Calculated properties

We ran DFT (LDA) on AgMo [Cmmm, #65] (uniaxial strain ε = +2.4% along [100]) and found that its computed band gap is 0.0 eV.
When NiBi [P6₃/mmc, #194] (constrained to the BiPd lattice) is calculated with r²SCAN+rVV10, the computed band gap is 0.0 eV. In experiments on unstrained NiBi (B8_1, P63/mmc), the band gap is 0 eV (a metal, no gap).